Zn0.375Cd0.625Se/Zn0.6875Cd0.3125S0.375Se0.25Te0.375 on InP(001) by HSE06 + SOC → electron barrier from the first layer into the second 0.437 eV, hole barrier from the first layer into the second -0.337 eV, computed first layer's gap 1.62 eV, computed second layer's gap 1.72 eV
In0.75Al0.25As/In0.8125Al0.1875As0.6875P0.3125 on In0.75Al0.25As(001) by HSE06 + SOC → electron barrier from the first layer into the second 0.0557 eV, hole barrier from the first layer into the second 0.0595 eV, computed first layer's gap 0.851 eV, computed second layer's gap 0.966 eV
GaAs0.375Sb0.625/GaSb interface (substrate: GaAs0.1875Sb0.8125(001)) by HSE06 + SOC → electron barrier from the first layer into the second 0.399 eV, hole barrier from the first layer into the second -0.192 eV, computed first layer's gap 0.456 eV, computed second layer's gap 0.662 eV
In0.3125Al0.6875As0.6875P0.3125/InP interface (substrate: In0.75Al0.25As0.1875P0.8125(001)) by HSE06 + SOC → electron barrier from the first layer into the second -0.450 eV, hole barrier from the first layer into the second 0.00954 eV, computed first layer's gap 1.84 eV, computed second layer's gap 1.40 eV